DFT results

PBEsol ΔSCF on r2SCAN+rVV10 geometries gives a C atom (bonded to H, O and C, and to Ru of the surface) of intact adsorbed benzaldehyde on Ru(0001), with a quarter layer of O in hcp hollows (2×2) (coverage 0.99 per nm²) (remark: not checked against measurements; a bond of the surface opens) a core-level C 1s binding-energy shift (relative to C bonded to H, O and C in gaseous benzaldehyde, after adding the adsorbate-free surface's work function) of -2.40 eV.